First-principles data

1. alpha-gallium nitride, Be_Ga center, charge 0, spin 1/2, about C3v symmetry, nucleus: Ga with 4 N at 1.94 to 1.95 Å, 4.37 Å from the atom with the most spin, mean of 6 alike: DD-PBE0 on HSE06 geometries quadrupole coupling eQVzz/h of ⁶⁹Ga 2.00 MHz, net spin on the atom (in its Voronoi cell) 0.001 electrons